Calculated properties

WTa<sub>2</sub> (10-10) surface [P-3m1], film 7.9 angstroms in thickness
functional: r2SCAN
electronic DOS in a window of about ±0.2 eV centered on the Fermi energy: 1.157 states/eV per atom

FeMn<sub>2</sub> (110) surface [C2/m], film 11.7 angstroms in thickness
functional: SOGGA
remark: doubtful
electronic DOS in a window of about ±0.2 eV centered on the Fermi energy: 1.180 states/eV per atom
DOS spin polarization near E<sub>F</sub>: 2.29 %
largest local spin magnetic moment μ<sub>spin</sub>: 3.167 μ_B

MgHfNi2Bi2 [Fdd2]
functional: r2SCAN
unit cell dimension a: 8.766 Å
unit-cell edge length b: 8.766 Å
c-axis length: 12.41 Å

Li<sub>2</sub>Na<sub>2</sub>K<sub>3</sub>RbTe<sub>4</sub> [Fmm2]
functional: r2SCAN
mixing energy relative to K<sub>2</sub>NaLiTe<sub>2</sub> and Rb<sub>2</sub>NaLiTe<sub>2</sub> in the P-4m2 structure: 2.216 meV atom⁻¹

C11b Cr2Al [I4/mmm], Si substituting for Cr, 1 in 18
functional: MACE-MPA-0 (machine-learned potential)
substitutional energy: 0.09 eV

Sc<sub>2</sub>O (100) surface [I4<sub>1</sub>/amd], film 10.9 angstroms in thickness
functional: HSE12s
work function Φ: 2.61 eV

CuSbS<sub>2</sub> (copper antimony disulphide) [C2/c], (001) surface plane, film 8.0 angstroms in thickness
functional: LDA
remark: doubtful: it includes the strain energy of another functional's geometry
surface formation energy: 0.16 J/m^2

ZnMg<sub>4</sub>Sr [Pmma]
functional: r²SCAN+rVV10+SOC
electronic DOS in a window of about ±0.4 eV centered on the Fermi energy: 0.445 states/eV per atom

Al<sub>2</sub>Ti<sub>5</sub>C<sub>3</sub> MAX phase, Cr replacing Al (CrAl), 1 in every 8 substituted
functional: r2SCAN
unit cell dimension a: 3.059 Å
c-axis length: 48.78 Å
⟨d<sub>NN</sub>⟩ (dopant site, 12-fold coordination): 2.987 Å
change in average atomic volume: 0.194 %

Rh2Co [P-3m1], (10-10) surface, 9.1 Å film
functional: HSE06
electronic DOS in a window of about ±0.2 eV centered on the Fermi energy: 0.545 states/eV per atom
DOS spin polarization near E<sub>F</sub>: -17.89 %
largest local spin magnetic moment μ<sub>spin</sub>: 2.384 μ_B

Ga<sub>3</sub>Pt<sub>2</sub>Mg<sub>4</sub>, (100)-oriented film, approximately 14 Å thick, indexed in the ordered unit cell, with In on the outermost Mg sites
functional: rVV10
work function Φ: 4.40 eV

monoclinic Pt<sub>3</sub>Si
functional: HSE06
electronic DOS in a window of about ±0.4 eV centered on the Fermi energy: 0.197 states/eV per atom

Sn<sub>8</sub>Cu<sub>7</sub>Au [P2/m], neutral Cu vacancy (VCu) (site 2 of 5), 32-atom supercell
functional: r2SCAN
electronic DOS in a window of about ±0.4 eV centered on the Fermi energy: 0.324 states/eV per atom

ordered Zr<sub>0.5</sub>Ti<sub>0.5</sub>C (11-20) surface [R-3m], film 9.5 angstroms in thickness
functional: PBEsol
electronic DOS in a window of about ±0.2 eV centered on the Fermi energy: 0.364 states/eV per atom

β-diuranium trinitride
functional: HSEsol
magnetization M: 0.60 Bohr magnetons per atom

zinc-blende mercury(II) selenide [F-43m], Sn replacing Se (SnSe), 12.5% Sn-doped
functional: r2SCAN
unit cell dimension a: 6.229 Å
⟨d<sub>NN</sub>⟩ (dopant site, 4-fold coordination): 2.710 Å
change in average atomic volume: 2.258 %

Pd<sub>2</sub>LaBaSb<sub>2</sub> [P-3m1]
functional: r2SCAN
remark: doubtful
electronic DOS in a window of about ±0.4 eV centered on the Fermi energy: 0.395 states/eV per atom

Nb<sub>3</sub>N [Pnma]
functional: r2SCAN
E<sub>form</sub>: -0.72 eV per atom

Rh<sub>3</sub>Mo<sub>2</sub>Mg [P4/mmm]
functional: MVS
electronic DOS in a window of about ±0.4 eV centered on the Fermi energy: 0.645 states/eV per atom

Cd2HgTe3, (010) film, about 14 Å thick ({110} on the underlying cubic axes), with Se for the outermost Te
functional: TASK
IP: 5.40 eV

NbSeI (001) surface [F-43m], film 10.7 angstroms in thickness
functional: r2SCAN
remark: doubtful: the reference from which the result counts may be unsound
surface formation energy: 0.10 J/m^2

Al<sub>8</sub>PAs<sub>5</sub>Sb<sub>2</sub> [Cm], neutral Al vacancy (VAl) (site 1 of 8), 32-atom supercell
functional: HSE06
remark: doubtful: the moment doesn't fit the electron count, so bands are partly filled on this k-mesh
theoretical largest eigenvalue gap in the neighborhood of the Fermi level: 0.780 eV
theoretical E<sub>LUMO</sub> − E<sub>HOMO</sub>: 0.000 eV
net magnetic moment of the simulation cell (spin only): 1.5 μ_B
largest local spin magnetic moment μ<sub>spin</sub>: 0.235 μ_B

Al<sub>5</sub>Pd<sub>6</sub> (001) surface [Immm], film 19.3 angstroms in thickness
functional: MEAM (force field)
surface formation energy: 1.00 J/m^2

Li4Ca2MgSi2N6 [C2/m], Pb substituting for Li, 1 in 12
functional: PBEsol
remark: doubtful
theoretical largest eigenvalue gap in the neighborhood of the Fermi level: 1.005 eV